Simulation summary

transition-state theory on r²SCAN+rVV10 (no better than guessing on published processes) predicts that the initial uptake of tricarbonyl(trimethylenemethane)ruthenium after the inhibitor acetic acid (100 Pa; a layer with a one-molecule gap in each cell wherever it stays) on clean Ru(0001) versus OH/NH-terminated β-Si3N4(0001) (6.0 and 6.0 nm⁻², respectively) (at 10 Pa precursor) (remark: this method missed its lab check on sticking probabilities; first steps on ideal surfaces, not a film's selectivity; the limits are for a further step that takes 1 s or no time; the slab has a lower form; this approach missed its lab check on selectivity; uptake on Ru(0001) is rough; uptake on hydroxylated Si3N4 may be too low) has a lower bound on log₁₀(r_Ru(0001)/r_Si3N4) for hydroxylated Si3N4 at 350 °C of -5.7 and an upper end of the estimated range of log10 of the Ru(0001) versus hydroxylated Si3N4 uptake-rate ratio at 350 °C of -3.3.